* monoclinic Zn$_3$Co$_3$(AsO$_4$)$_4$ [P2$_1$/c]: r2SCAN+U shifted to the HSE06 gap refractive index extrapolated to infinite wavelength 1.83, clamped-ion dielectric permittivity ε(∞) 3.37, refractive index n (λ = 589 nm) 1.87, optical birefringence (λ → ∞) 0.040, birefringence Δn at 589 nm 0.043, Abbe number V$_d$ 35
* triclinic Ba$_2$UOsO$_8$ [P$\bar{1}$]: r2SCAN meta-GGA energy spacing of the two uppermost valence bands 1.24 eV
* orthorhombic ZrPd$_5$Pt$_2$ [Pbam]: r2SCAN meta-GGA spectral width of the hyperbolic regime 0.00 eV, mean imaginary part of the interband dielectric function from 800 to 2500 nm 57
* Fr2NpF6 [P-3m1]: r2SCAN meta-GGA ΔH$_f$ -3.59 eV per atom
* Sc4CBi2N [P-3m1]: r2SCAN meta-GGA elastic constant C$_{11}$ 194 GPa, elastic constant C$_{12}$ 77.3 GPa, elastic constant C$_{13}$ 49.1 GPa, elastic constant C$_{33}$ 176 GPa, elastic constant C$_{44}$ 41.5 GPa, elastic constant C$_{14}$ -1.2 GPa
* Ag2BiMnS4 [Pmn21]: r2SCAN meta-GGA Ag 4d orbital occupancy per atom 9.8, normalized first moment of the occupied Ag 4d projected density of states about E$_F$ -3.39 eV, Bi 6s orbital occupancy per atom 1.9, normalized first moment of the occupied Bi 6s projected density of states about E$_F$ -10.88 eV, Bi 6p orbital occupancy per atom 2.2, Mn 3d orbital occupancy per atom 5.3
* KAlSe2 [C2/c]: r2SCAN+rVV10 hole effective mass along a direction 3° from [10$\bar{1}$] 0.72 m0, hole effective mass along a direction 20° from [101] 1.8 m0, m$_h$* (∥ b) 5.0 m0
* trigonal KGaSiO$_4$ [P31c]: r2SCAN meta-GGA first-neighbor distance r(Si–O) 1.61 angstrom, first-neighbor distance r(Ga–O) 1.82 angstrom, first-neighbor distance r(K–O) 2.92 angstrom